HSE06 run on Sr2SiS4 (P21/m), Si vacancy (remark: By its imaginary polar vibration the perfect crystal would distort at 0 K, and these numbers are for the undistorted form) finished: ε(0/2+) − E_v = 1.49 eV, E_c − ε(0/2+) = 2.48 eV, ε(2-/0) − E_v = 1.61 eV, E_c − ε(2-/0) = 2.36 eV, ε(4-/2-) − E_v = 2.48 eV, E_c − ε(4-/2-) = 1.49 eV
HSE06 run on rhombohedral TiBaO3 (R3m, rhombohedral), Cu(i) (remark: further charges may be stable) finished: ε(2+/3+) − E_v = 1.03 eV, E_c − ε(2+/3+) = 3.17 eV, ε(+/2+) − E_v = 2.67 eV, E_c − ε(+/2+) = 1.53 eV
r2SCAN+rVV10 with HSE06 band edges run on monoclinic Al2InAs3 (Cc, monoclinic), O(As), site at 0.14 0.09 0.39, multiplicity 4, Wyckoff letter a finished: ε(-/+) − E_v = 0.85 eV, E_c − ε(-/+) = 1.18 eV
PBE0 run on monoclinic ordered Hf0.5Zr0.5O2 (Pc, monoclinic), Si(Hf)-Sc(Hf), ordered arrangement of the alloy atoms finished: ε(-/0) − E_v = 1.62 eV